First-principles data

crystal & symmetry & case & functional & density of states N(E) averaged over approximately EF ± 0.4 eV [states/eV per atom] \\
\hline
CdO & Fm-3m & Br substituting for O, 1 in 16 & WC & 0.039 \\
Ru (ruthenium) & Fm-3m & Pd on a lattice site, sublattice concentration 1/27 & r²SCAN+rVV10 & 0.990 \\